PBEsol run on Cu4ScY3 (P4/mmm, no. 123) finished: electronic DOS in a window of about ±0.2 eV centered on the Fermi energy = 0.619 states/eV per atom, Voigt–Reuss–Hill shear modulus = 40.34 GPa, Young's modulus (Voigt–Reuss–Hill average) = 104.0 GPa, c11 = 131.2 GPa, c12 = 55.16 GPa, c13 = 57.81 GPa
HSE06 run on Al2NiPt3Y2 (P3m1, no. 156) finished: electronic DOS in a window of about ±0.2 eV centered on the Fermi energy = 0.426 states/eV per atom
rMS-RPBEl run on In4BSb5 (Imm2, no. 44) finished: electronic DOS in a window of about ±0.2 eV centered on the Fermi energy = 0.046 states/eV per atom
PBEsol run on W2AuPd3 (Pmm2), +1.6% uniaxial strain along [001] finished: electronic DOS in a window of about ±0.2 eV centered on the Fermi energy = 0.523 states/eV per atom, total energy per atom referenced to zero strain = 3.911 meV atom⁻¹, uniaxial normal stress (compression negative) = 5.069 GPa
N12 run on NbIr (P4/mmm), -1.6% biaxial strain in the (110) plane finished: electronic DOS in a window of about ±0.2 eV centered on the Fermi energy = 0.796 states/eV per atom, ⟨v_F⟩ = 6.119 10⁵ m/s, total energy per atom referenced to zero strain = 8.471 meV atom⁻¹, average in-plane normal stress (+ tensile, − compressive) = -5.109 GPa
LDA run on CuNiCo (P3m1, no. 156) finished: electronic DOS in a window of about ±0.2 eV centered on the Fermi energy = 1.095 states/eV per atom, ⟨v_F⟩ = 2.928 10⁵ m/s, spin polarization near the Fermi level = -66.79 %, max. atomic spin moment m_s = 1.532 μ_B
MS-PBEl run on RuZr3 (Immm, no. 71) finished: electronic DOS in a window of about ±0.2 eV centered on the Fermi energy = 0.965 states/eV per atom, ⟨v_F⟩ = 3.415 10⁵ m/s
PBEsol run on InAu2Bi (Pm), at 8 GPa finished: electronic DOS in a window of about ±0.2 eV centered on the Fermi energy = 0.370 states/eV per atom, ⟨v_F⟩ = 9.771 10⁵ m/s
vdW-DF-C09 run on Sr2Zn4InGaGe2 (Amm2), on the lattice of Sr2Zn4AlGaGe2 finished: electronic DOS in a window of about ±0.2 eV centered on the Fermi energy = 0.222 states/eV per atom
r²SCAN run on L12-ordered AgCu3 finished: electronic DOS in a window of about ±0.2 eV centered on the Fermi energy = 0.298 states/eV per atom, isotropically averaged Drude plasma energy = 8.556 eV, ⟨ρλ⟩ (orientational average) = 7.720 10⁻¹⁶ Ω m²
TM run on GaIrRuMg (F-43m, no. 216) finished: electronic DOS in a window of about ±0.2 eV centered on the Fermi energy = 0.853 states/eV per atom, ⟨v_F⟩ = 4.956 10⁵ m/s
OFR2 run on CoMn (P-6m2, no. 187) finished: electronic DOS in a window of about ±0.2 eV centered on the Fermi energy = 1.304 states/eV per atom, ⟨v_F⟩ = 3.152 10⁵ m/s